crystal, space group, system, functional, remark, result
TiPBr, -, "2D slab, +3% in-plane uniaxial strain perpendicular to the shortest lattice vector", PBEsol, doubtful, average DOS within approximately ±0.2 eV of the Fermi level 0.180 states/eV per atom
Ti₃Se₅Te, P3m1, -, LDA, -, average DOS within approximately ±0.2 eV of the Fermi level 0.333 states/eV per atom
HfSi, Cmmm, -, LDA, -, average DOS within approximately ±0.2 eV of the Fermi level 0.385 states/eV per atom
NiMn, R-3m, "under biaxial strain of +3% in the (0001) plane, other dimensions fixed", LDA, -, average DOS within approximately ±0.2 eV of the Fermi level 1.762 states/eV per atom; average electron speed at the Fermi level 2.688 10⁵ m/s; strain energy E_s 38.25 meV/atom; average in-plane stress (tensile positive) 18.78 GPa
Pb2CaFeO4, Pmmm, -, PBEsol, -, average DOS within approximately ±0.2 eV of the Fermi level 0.267 states/eV per atom; spin polarisation near the Fermi level -53.83 %; largest single-site spin moment (m_max) 2.919 Bohr magnetons
Mn₂PtPdNi₄, Pmmm, -, PBEsol, -, average DOS within approximately ±0.2 eV of the Fermi level 1.020 states/eV per atom; spin polarisation near the Fermi level 10.08 %; largest single-site spin moment (m_max) 3.304 Bohr magnetons
W2O3Se3, Cmm2, on the lattice of W2O3S3, PBE, -, average DOS within approximately ±0.2 eV of the Fermi level 0.050 states/eV per atom
CrW₃N₄, R-3m, -, PBE, doubtful, average DOS within approximately ±0.2 eV of the Fermi level 0.437 states/eV per atom; largest single-site spin moment (m_max) 2.686 Bohr magnetons
CuSnO₂, -, "2D slab, +1% uniaxial strain along the shortest lattice vector", PBE, doubtful, average DOS within approximately ±0.2 eV of the Fermi level 0.227 states/eV per atom
TaCrC2, P4/mmm, -, r²SCAN, -, average DOS within approximately ±0.2 eV of the Fermi level 0.212 states/eV per atom; average electron speed at the Fermi level 5.998 10⁵ m/s; spin polarisation near the Fermi level 20.60 %; largest single-site spin moment (m_max) 2.292 Bohr magnetons
InSb, Pmmn, -, PBEsol+D3, -, average DOS within approximately ±0.2 eV of the Fermi level 0.432 states/eV per atom; average electron speed at the Fermi level 10.02 10⁵ m/s
NiCu₂Al, P2/m, (010) plane strained biaxially by +3.6%, PBEsol, -, average DOS within approximately ±0.2 eV of the Fermi level 0.434 states/eV per atom; average electron speed at the Fermi level 5.468 10⁵ m/s; strain energy E_s 20.53 meV/atom; average in-plane stress (tensile positive) 7.961 GPa
Sr₂NbSnO₆, P4/mmm, P = 6 GPa, PBEsol, -, average DOS within approximately ±0.2 eV of the Fermi level 0.393 states/eV per atom
cubic CaVO₃, Pm-3m, P = 12 GPa, PBE+U, -, average DOS within approximately ±0.2 eV of the Fermi level 0.247 states/eV per atom; spin polarisation near the Fermi level 100 %
HfMoCN, R3m, -, RPBE, -, average DOS within approximately ±0.2 eV of the Fermi level 0.397 states/eV per atom; average electron speed at the Fermi level 5.047 10⁵ m/s
Pt₂Pd₂GeSi₃, Pm, (001) plane strained biaxially by -1.5%, LDA, -, average DOS within approximately ±0.2 eV of the Fermi level 0.266 states/eV per atom; strain energy E_s 5.338 meV/atom; average in-plane stress (tensile positive) -3.769 GPa